| Formula | Method | Remark | Harmonic Gibbs free energy of adsorption at 10 Pa and 200 °C [eV] | Harmonic Gibbs free energy of adsorption at 10 Pa and 300 °C [eV] | Harmonic Gibbs free energy of adsorption at 10 Pa and 400 °C [eV] |
|---|---|---|---|---|---|
| MoF$_5$ on the (110) surface of molybdenum | optB88-vdW//rev-vdW-DF2 | the same calculation in rev-vdW-DF2 missed its lab check on binding energies; some starts fell apart, so it may be short-lived | -2.62 | -2.33 | -2.04 |